Calculated properties

## a-SiO2 (4.1 OH/nm²), band of the Si-O stretch of OH bonded to Si (mixed with the bend of OH bonded to Si; motion of the slab's own bonds; the higher in wavenumber of 2 such; one mode per cell) at the reacting site after the step O-H* + SiMe3(OEt) → O-SiMe2(OEt)* + CH4, computational cell 1.5 nm² in area
DFT-PBEsol results
remark: such values missed their lab check in r2SCAN+rVV10; one small patch, and a learned potential made the glass; the product may have lower forms
band position (harmonic approximation): 992 cm^-1